optB88-vdW//rev-vdW-DF2 predicts that the elementary step C₂H₄* + * → CH₂CH* + H* on Ru(0001) (remark: not checked against measurements) has a ΔE of reaction with adsorbates at infinite separation of -0.27 eV.
harmonic transition-state theory on RPBE//rev-vdW-DF2 predicts that C₂H₂_ads → CHC_ads + H_ads on silicon-terminated TiSi₂(111) with the C54 structure has a log10(k1/s⁻¹), forward step, T = 200 °C of -6.1, a log10(k1/s⁻¹), forward step, T = 300 °C of -2.7, a log10(k1/s⁻¹), forward step, T = 400 °C of -0.3, a log₁₀(k_−1/s⁻¹), reverse step, per site with θ = 1 for each reacting adsorbate, T = 300 °C of 3.8 and a reactive sticking coefficient at 300 °C (log10) of -4.2.